DFT results

amorphous InGaZnO4 (a-InGaZnO4), O atom (bonded to 1 Ga and 2 Zn; 3.58 Å from the defect) at interstitial H (charge +1; as a hydroxyl; nearest metals In at 2.5 Å, Ga at 2.6 Å, Ga at 2.7 Å, Zn at 2.7 Å and In at 3.0 Å) by HSE06 on r²SCAN geometries (remark: such values missed their lab check; a learned potential made the glass) => electric quadrupole coupling constant C_Q of the O-17 nucleus 5.14 MHz
α-cristobalite SiO2(101) with 4.9 single silanols per nm², O atom (in a molecule with no bond to the surface; bonded to H and C; donating an H bond to O) of intact adsorbed tBuCOOH, coverage 0.61 per nm² by HSE06 ΔSCF on r²SCAN+rVV10 geometries (remark: not checked against measurements) => core-level O 1s binding-energy shift (relative to O bonded to H and C in gaseous tBuCOOH) -0.46 eV